Simulation summary

Crystal; System; Theory; Remark; Result
a-InGaZnO4 at a low density of 5.53 g/cm³; "Zn atom (bonded to 5 O; 3.37 Å from the defect) at interstitial H (charge -1; as H on metal; nearest metals In at 1.8 Å, In at 2.0 Å, In at 3.3 Å, Zn at 3.4 Å and Ga at 3.4 Å)"; r2SCAN; "such values missed their lab check; a learned potential made the glass; usually not the lowest form at this charge"; "quadrupole coupling C_Q of ⁶⁷Zn -10.9 MHz; field-gradient asymmetry η 0.59"
a-In-Zn-O (cation ratio In:Zn = 1:3); "Zn atom (bonded to 4 O; 3.87 Å from the defect) at an O vacancy (charge +2; the missing O was bonded to 3 In and 1 Zn; nearest metals Zn at 1.7 Å, In at 2.6 Å, In at 2.7 Å, In at 2.8 Å and Zn at 3.2 Å)"; r2SCAN; "such values missed their lab check; a learned potential made the glass; includes a lasting rearrangement of the glass"; "quadrupole coupling C_Q of ⁶⁷Zn 20.7 MHz; field-gradient asymmetry η 0.29"
In-Ga-Zn oxide (amorphous, 2:1:2 metal atomic ratio); "Zn atom (bonded to 4 O; 3.67 Å from the defect) at an O vacancy holding one H (charge +1; as H on metal; the missing O was bonded to 2 In and 2 Zn; nearest metals Zn at 1.8 Å, Zn at 1.9 Å, In at 2.2 Å, In at 2.6 Å and Ga at 3.4 Å)"; r2SCAN; "such values missed their lab check; a learned potential made the glass"; "quadrupole coupling C_Q of ⁶⁷Zn 30.5 MHz; field-gradient asymmetry η 0.80"
In-Ga-Zn oxide (amorphous, 1:1:2 metal atomic ratio); Zn atom (bonded to 3 O at 1.82 to 2.04 Å), defect-free, quenched sample 4; r²SCAN with semicore states; "such values missed their lab check; a learned potential made the glass"; quadrupole coupling C_Q of ⁶⁷Zn 49.6 MHz
In-Ga-Zn oxide (amorphous, 1:1:4 metal atomic ratio); "Zn atom (bonded to 4 O; 2.80 Å from the defect) at interstitial H (charge +1; as a hydroxyl; nearest metals Zn at 2.4 Å, Zn at 2.4 Å, Zn at 2.5 Å, Zn at 2.7 Å and Zn at 2.8 Å)"; HSE06 on r²SCAN geometries; "such values missed their lab check; a learned potential made the glass"; quadrupole coupling C_Q of ⁶⁷Zn 23.1 MHz
amorphous In-Zn oxide (In:Zn = 1:5); Zn atom (bonded to 4 O at 1.95 to 2.00 Å) (the lower in coupling of 2 such), defect-free, quenched sample 1; HSE06 on r²SCAN geometries; "such values missed their lab check; a learned potential made the glass"; quadrupole coupling C_Q of ⁶⁷Zn 6.1 MHz
a-Ga-Zn-O (cation ratio Ga:Zn = 1:5); "Zn atom (with a share of the trapped electrons; neighbours O at 1.99, 2.00 and 2.12 Å; nearest metal Zn at 2.46 Å; 1.77 Å from the defect) at an O vacancy holding one H (charge -1; as H on metal; the missing O was bonded to 4 Zn; nearest metals Zn at 1.4 Å, Zn at 1.6 Å, Zn at 1.8 Å, Zn at 2.2 Å and Zn at 3.6 Å)"; LAK on r²SCAN geometries; "such values missed their lab check; a learned potential made the glass; metals trap two of the electrons, and in HSE06 such forms are almost never as stable as charge +1"; "quadrupole coupling C_Q of ⁶⁷Zn 18.7 MHz; field-gradient asymmetry η 0.41"
In-Ga-Zn oxide (amorphous, 1:3:2 metal atomic ratio); "Zn atom (bonded to 4 O; 3.43 Å from the defect) at an O vacancy (charge +2; the missing O was bonded to 1 In, 1 Ga and 1 Zn; nearest metals In at 2.4 Å, Zn at 2.4 Å, Ga at 3.2 Å, Ga at 3.3 Å and In at 3.4 Å)"; LAK on r²SCAN geometries; "such values missed their lab check; a learned potential made the glass; includes a lasting rearrangement of the glass"; quadrupole coupling C_Q of ⁶⁷Zn 28.6 MHz